DFT results

With RPBE on r2SCAN geometries, we obtain for one impact of a neutral 50 eV Ar atom on initially adsorbate-free p(2×2) asymmetric-dimer Si(100) slab with Cl added at an areal density of 10.2 nm⁻² (incident along the normal, aimed at a point 0.1 Å from the middle of the widest gap between the top atoms, on a line that passes 0.29 Å from Cl 1.1 Å below the top and 0.60 Å from Si 3.0 Å below the top, slab at 0 K) (remark: not checked against measurements; the slab is thin for this impact; not converged with the k-mesh; one trajectory, not a mean) an energy of the relaxed post-impact slab and all outgoing species at rest, relative to the initial slab plus the isolated projectile of 10.64 eV.